First-principles data

Crystal & Space group & System & Theory & Remark & Formation energy [eV] \\
\hline
triclinic In2Al3Sb5 & P1, #1 & In_{Al}⁰ (site 1 of 3), 30-atom supercell, referenced to the pure elements & PBE & doubtful & 0.08 \\
TaMoS4 & P-3m1 & neutral S vacancy (site 2 of 4), 36-atom cell, from the pure elements & PBE+D3(BJ) & - & 3.22 \\